DFT results

## tetragonal BaSe3 (barium triselenide) [P-42_1m]
r2SCAN results
formation enthalpy: -1.24 eV per atom